## the gas-phase dissociative ionization e⁻ + TiCpH → TiCp + H⁺ + 2 e⁻
B2GP-PLYP-D3(BJ)//ωB97X-D3(BJ) results
remark: not checked against measurements; a ground state's spin is unsure
minimum energy thermochemically required for the reaction at 0 K: 16.68 eV

## H⁻ + P channel in DEA to gaseous PH
ωB97M-V//ωB97X-D3(BJ) results
remark: not checked against measurements
minimum energy thermochemically required for the reaction at 0 K: 2.34 eV

## the gas-phase ion-pair formation e⁻ + tBuSH → CH3C(CH2)(CH3)SH⁺ (rearranged) + H⁻ + e⁻, parent molecule: tert-butanethiol
ωB97M-V//ωB97X-D3(BJ) results
remark: not checked against measurements
minimum energy thermochemically required for the reaction at 0 K: 9.64 eV

## gas-phase dissociative ionization e⁻ + Pt(MeCp)Me → PtMe + MeCp⁺ + 2 e⁻
ωB97M-V//ωB97X-D3(BJ) results
remark: not checked against measurements; a ground state's spin is unsure
minimum energy thermochemically required for the reaction at 0 K: 10.30 eV

## the gas-phase dissociative ionization e⁻ + ZrCl3(NEtMe) → ZrCl2(NEtMe)⁺ (rearranged) + Cl + 2 e⁻
ωB97M-V//ωB97X-D3(BJ) results
remark: not checked against measurements
minimum energy thermochemically required for the reaction at 0 K: 11.62 eV

## reaction BF(NH3)(g) + e⁻ → B(NH3)⁻(g, weakly bound fragment complex) + F(g)
r2SCAN-D4//ωB97X-D3(BJ) results
remark: not checked against measurements
minimum energy thermochemically required for the reaction at 0 K: 3.50 eV

## the gas-phase ion-pair formation e⁻ + In(allyl)Me2 → In(allyl)Me⁺ + CH3⁻ + e⁻
ωB97M-V//ωB97X-D3(BJ) results
remark: not checked against measurements
minimum energy thermochemically required for the reaction at 0 K: 8.53 eV

## gas-phase dissociative electron attachment e⁻ + styrene → Ph + C2H3⁻
CCSD(T)//ωB97X-D3(BJ) results
remark: not checked against measurements
minimum energy thermochemically required for the reaction at 0 K: 4.27 eV

## gas-phase electron-impact dissociative ionization e + TaOF2 → TaF2⁺ + O + 2e
PBE0-D3(BJ)//ωB97X-D3(BJ) results
remark: not checked against measurements
minimum energy thermochemically required for the reaction at 0 K: 15.90 eV

## reaction TaCl5(OH2)(g) + e⁻ → TaCl5⁻(g) + H2O(g)
ωB97M-V//ωB97X-D3(BJ) results
remark: not checked against measurements
minimum energy thermochemically required for the reaction at 0 K: -1.98 eV

## gas-phase dissociative electron attachment e⁻ + SiMe3(NMe2) → SiMe2(NMe2)⁻ + CH3
CCSD(T)//ωB97X-D3(BJ) results
remark: not checked against measurements
minimum energy thermochemically required for the reaction at 0 K: 2.97 eV

## gas-phase ion-pair formation e⁻ + Al(NMe2) → Al⁺ + NMe2⁻ + e⁻
ωB97M-V//ωB97X-D3(BJ) results
remark: not checked against measurements
minimum energy thermochemically required for the reaction at 0 K: 8.99 eV

## the gas-phase dissociative ionization e⁻ + PCl2(OiPr) → PCl(OiPr) + Cl⁺ + 2 e⁻
r2SCAN-D4//ωB97X-D3(BJ) results
remark: not checked against measurements
minimum energy thermochemically required for the reaction at 0 K: 16.57 eV

## gas-phase dissociative ionization e⁻ + InCl(NMe2) → InCl + NMe2⁺ + 2 e⁻
r2SCAN-D4//ωB97X-D3(BJ) results
remark: not checked against measurements; a ground state's spin is unsure; the ion is taken intact, though it has a lower isomer
minimum energy thermochemically required for the reaction at 0 K: 9.14 eV

## gas-phase dissociative ionization e⁻ + Si(iBu)Cl2 → SiCl2 + iBu⁺ (rearranged) + 2 e⁻
PBE0-D3(BJ)//ωB97X-D3(BJ) results
remark: not checked against measurements
minimum energy thermochemically required for the reaction at 0 K: 8.51 eV

## gas-phase electron-impact dissociative ionization e + CClI2 → CI2⁺ + Cl + 2e
r2SCAN-D4//ωB97X-D3(BJ) results
remark: not checked against measurements
minimum energy thermochemically required for the reaction at 0 K: 11.16 eV

## gas-phase ion-pair formation e⁻ + WCl5(NCMe) → WCl4(NCMe)⁺ + Cl⁻ + e⁻, NCMe: acetonitrile
ωB97M-V//ωB97X-D3(BJ) results
remark: not checked against measurements
minimum energy thermochemically required for the reaction at 0 K: 6.35 eV

## gas-phase dissociative electron attachment e⁻ + TaCl4(OtBu) → TaCl3(OtBu) + Cl⁻
ωB97M-V//ωB97X-D3(BJ) results
remark: not checked against measurements
minimum energy thermochemically required for the reaction at 0 K: 0.27 eV

## gas-phase dissociative ionization e⁻ + BMe2(PH3) → BMe2⁺ + PH3 + 2 e⁻
B2GP-PLYP-D3(BJ)//ωB97X-D3(BJ) results
remark: not checked against measurements
minimum energy thermochemically required for the reaction at 0 K: 6.89 eV

## gas-phase dissociative ionization e⁻ + Al(allyl)2 → Al(allyl)⁺ (rearranged) + allyl + 2 e⁻
CCSD(T)//ωB97X-D3(BJ) results
remark: not checked against measurements
minimum energy thermochemically required for the reaction at 0 K: 8.84 eV

## dissociative attachment (e + Si(OSiH3) → SiH3O⁻ + Si, gas phase)
ωB97M-V//ωB97X-D3(BJ) results
remark: not checked against measurements
minimum energy thermochemically required for the reaction at 0 K: 2.06 eV

## gas-phase DEA reaction OF2 + e⁻ → OF + F⁻
ωB97M-V//ωB97X-D3(BJ) results
remark: not checked against measurements
minimum energy thermochemically required for the reaction at 0 K: -1.69 eV

## dissociative attachment (e + Ir(O2CH) → O2CH⁻ + Ir, gas phase)
PBE0-D3(BJ)//ωB97X-D3(BJ) results
remark: not checked against measurements; a ground state's spin is unsure
minimum energy thermochemically required for the reaction at 0 K: -0.35 eV

## electron-induced heterolytic cleavage COBr → CBr⁺ + O⁻ in the gas phase
PBE0-D3(BJ)//ωB97X-D3(BJ) results
remark: not checked against measurements
minimum energy thermochemically required for the reaction at 0 K: 15.13 eV

## gas-phase dissociative ionization e⁻ + SiCl4(PMe3) → SiCl3(PMe3)⁺ + Cl + 2 e⁻
r2SCAN-D4//ωB97X-D3(BJ) results
remark: not checked against measurements
minimum energy thermochemically required for the reaction at 0 K: 8.97 eV

## gas-phase dissociative electron attachment e⁻ + SnH(NMe2)2 → Sn(NMe2)2 + H⁻
B2GP-PLYP-D3(BJ)//ωB97X-D3(BJ) results
remark: not checked against measurements
minimum energy thermochemically required for the reaction at 0 K: 0.52 eV

## gas-phase dissociative ionization e⁻ + GeCl4(NHMe2) → GeCl3(NHMe2) + Cl⁺ + 2 e⁻
r2SCAN-D4//ωB97X-D3(BJ) results
remark: not checked against measurements
minimum energy thermochemically required for the reaction at 0 K: 16.20 eV

## WH2F⁻ + F dissociation channel of electron attachment to an isolated WH2F2 molecule
B2GP-PLYP-D3(BJ)//ωB97X-D3(BJ) results
remark: not checked against measurements; a ground state's spin is unsure
minimum energy thermochemically required for the reaction at 0 K: 4.87 eV

## gas-phase dissociative electron attachment e⁻ + Si(OMe)3(OEt) → Si(OMe)3⁻ + OEt
B2GP-PLYP-D3(BJ)//ωB97X-D3(BJ) results
remark: not checked against measurements; a structure keeps a stray imaginary mode
minimum energy thermochemically required for the reaction at 0 K: 4.01 eV

## F⁺ fragment ion production via e⁻ + RhF4 → RhF3 + F⁺ + 2e⁻ in the gas phase
ωB97M-V//ωB97X-D3(BJ) results
remark: not checked against measurements
minimum energy thermochemically required for the reaction at 0 K: 19.97 eV

## gas-phase dissociative electron attachment e⁻ + Ti(NH2)2(NMe2) → Ti(NH2)(NMe2) + NH2⁻
PBE0-D3(BJ)//ωB97X-D3(BJ) results
remark: not checked against measurements; a structure keeps a stray imaginary mode
minimum energy thermochemically required for the reaction at 0 K: 3.44 eV

## MoHF3⁻ + F dissociation channel of electron attachment to an isolated MoHF4 molecule
B2GP-PLYP-D3(BJ)//ωB97X-D3(BJ) results
remark: not checked against measurements
minimum energy thermochemically required for the reaction at 0 K: 2.40 eV